Q: What does r2SCAN on HSE06 geometries give for the Mg–N complex (Mg_Si–N_O) in alpha-quartz SiO2 (P3_221) (charge +1, spin 1, about C1 symmetry, nucleus: O with 2 Si at 1.60 to 1.64 Å, 2.82 Å from the atom with the most spin)?
A: The e²qQ/h for ¹⁷O is -5.93 MHz and the Voronoi atomic spin population ρ is 0.009 electrons.